Calculated properties

When In on Ga's site next to interstitial N in wurtzite GaN in P63mc (net spin 1 μB at charge +2 and 2 μB at charge +1) is calculated with DD-r2SCAN (remark: the pair isn't bound at some charges; such barriers missed their lab check, and real ones can be far lower), the Marcus barrier for electron capture in charge state +2 is 1.37 eV, the E$_b$,p (classical, CC diagram, q = +1 before capture) is 0.03 eV and the Marcus activation energy for hole capture by the defect in charge state +1 is 0.04 eV.
When Al on Zn's site next to Li on Zn's site in InGaZnO4 in P2/m (with its cations ordered, net spin 1 μB at charge +1 and 0 μB at charge 0) is calculated with DD-r2SCAN (remark: from an extrapolated curve; such barriers missed their lab check, and real ones can be far lower), the Marcus barrier for electron capture in charge state +1 is 0.49 eV, the E$_b$,p (classical, CC diagram, q = 0 before capture) is 0.06 eV and the Marcus activation energy for hole capture by the defect in charge state 0 is 0.05 eV.
We ran HISS on a complex of an oxygen vacancy and interstitial hydrogen in ordered Hf$_{0.5}$Zr$_{0.5}$O$_2$ in Pc, no. 7 (on the O site with 2 Hf + 1 Zr neighbours at a mean 2.11 Å, net spin 0 μB at charge +3 and 1 μB at charge +2) (remark: one charge is never the lowest (negative U); the pair isn't bound at some charges; such barriers missed their lab check, and real ones can be far lower) and found that its Marcus barrier for electron capture in charge state +3 is 0.14 eV.
When a complex of antimony at a substitutional site and tellurium at a substitutional site in diamond cubic silicon in Fd-3m, no. 227 (net spin 0 μB at charge +1 and 1 μB at charge 0) is calculated with r²SCAN (remark: it has rearranged away from the named sites; depends on the cell's size; such barriers missed their lab check, and real ones can be far lower), the Marcus barrier for electron capture in charge state +1 is 0.01 eV.
When substitutional carbon on the oxygen site in rock-salt magnesia (net spin 2 μB at charge 0 and 1 μB at charge -1) is calculated with r²SCAN (remark: such barriers missed their lab check, and real ones can be far lower), the Marcus barrier for electron capture in charge state 0 is 0.49 eV and the Marcus activation energy for hole capture by the defect in charge state -1 is 0.75 eV.
We ran HSE06 on P on In's site in zinc-blende InP in F-43m (net spin 0 μB at charge +2 and 1 μB at charge +1) (remark: such barriers missed their lab check, and real ones can be far lower) and found that its Marcus barrier for electron capture in charge state +2 is 0.00 eV, its E$_b$,p (classical, CC diagram, q = +1 before capture) is 0.10 eV and its Marcus activation energy for hole capture by the defect in charge state +1 is 0.21 eV.
We ran DD-r2SCAN on substitutional silver on the zinc site in cubic zinc sulphide (net spin 1 μB at charge 0 and 0 μB at charge -1) (remark: such barriers missed their lab check, and real ones can be far lower) and found that its Marcus activation energy for hole capture by the defect in charge state -1 is 0.30 eV.
We ran DD-r2SCAN on substitutional zinc on the silicon site in 3C-silicon carbide in F-43m, no. 216 (net spin 3 μB at charge +1 and 2 μB at charge 0) (remark: such barriers missed their lab check, and real ones can be far lower) and found that its Marcus barrier for electron capture in charge state +1 is 2.45 eV and its Marcus activation energy for hole capture by the defect in charge state 0 is 0.02 eV.
When substitutional molybdenum on the tin site in rutile stannic oxide in P4$_2$/mnm, no. 136 (net spin 1 μB at charge +1 and 2 μB at charge 0) is calculated with r²SCAN (remark: one charge would lose its carrier to a band; from an extrapolated curve; such barriers missed their lab check, and real ones can be far lower), the Marcus barrier for electron capture in charge state +1 is 0.31 eV and the Marcus activation energy for hole capture by the defect in charge state 0 is 0.63 eV.
We ran HISS on a complex of substitutional phosphorus on the silicon site and a silicon vacancy in α-quartz silicon dioxide in P3$_2$21, no. 154 (net spin 1 μB at charge 0 and 0 μB at charge -1, in a metastable form at charge -1) (remark: the carrier moves to other atoms on the way, and a lower barrier may exist; one vibration describes it poorly; such barriers missed their lab check, and real ones can be far lower) and found that its Marcus activation energy for hole capture by the defect in charge state -1 is 0.90 eV.
We ran r²SCAN on substitutional platinum on the zirconium site in monoclinic zirconium dioxide in P2$_1$/c, no. 14 (net spin 1 μB at charge -1 and 0 μB at charge -2, in a metastable form at charge -2) (remark: one charge is never the lowest (negative U); the host also self-traps holes; such barriers missed their lab check, and real ones can be far lower) and found that its Marcus activation energy for hole capture by the defect in charge state -2 is 1.06 eV.
We ran DD-r2SCAN on oxygen at a substitutional site in cubic diamond (carbon) (net spin 0 μB at charge 0 and 1 μB at charge -1) (remark: the spin is unsure; may be a broken-symmetry spin state; other motions may carry the capture; such barriers missed their lab check, and real ones can be far lower) and found that its Marcus barrier for electron capture in charge state 0 is 1.37 eV.
We ran r²SCAN on substitutional nickel on the boron site in cubic boron nitride (net spin 3 μB at charge 0 and 2 μB at charge -1) (remark: such barriers missed their lab check, and real ones can be far lower) and found that its Marcus activation energy for hole capture by the defect in charge state -1 is 2.29 eV.
We ran HISS on Mg on Hf's site next to Ti on Hf's site in monoclinic HfO2 in P21/c (net spin 0 μB at charge -2 and 1 μB at charge -3) (remark: the pair isn't bound at some charges; the host also self-traps holes; such barriers missed their lab check, and real ones can be far lower) and found that its Marcus activation energy for hole capture by the defect in charge state -3 is 2.43 eV.
When substitutional tin on the phosphorus site in zinc-blende gallium(III) phosphide (net spin 1 μB at charge 0 and 0 μB at charge -1) is calculated with HISS (remark: such barriers missed their lab check, and real ones can be far lower), the Marcus barrier for electron capture in charge state 0 is 2.17 eV and the Marcus activation energy for hole capture by the defect in charge state -1 is 0.13 eV.
When substitutional arsenic on the aluminum site in α-aluminum oxide in R-3c, no. 167 (net spin 0 μB at charge -2 and 1 μB at charge -3) is calculated with DD-r2SCAN (remark: one charge is never the lowest (negative U); the carrier changes its orbital on the way; such barriers missed their lab check, and real ones can be far lower), the Marcus barrier for electron capture in charge state -2 is 0.06 eV.